With LAK on r²SCAN geometries, we obtain for a Ga atom (neighbours O at 1.83, 1.83 and 1.88 Å; H at 1.59 Å; nearest metal Zn at 3.06 Å; 1.59 Å from the defect) at an O vacancy holding two H (charge 0; as two H on metals; the missing O was bonded to 2 Ga and 2 Zn; nearest metals Ga at 1.8 Å, Zn at 2.1 Å, Ga at 2.7 Å, Zn at 2.7 Å and Zn at 3.6 Å) in InGaZnO₄ (amorphous, low density, 5.24 g/cm³) (remark: such values missed their lab check; a learned potential made the glass; includes a lasting rearrangement of the glass) a nuclear quadrupole coupling constant C_Q of ⁷¹Ga of 17.2 MHz and an asymmetry parameter η of the electric field gradient tensor of 0.79.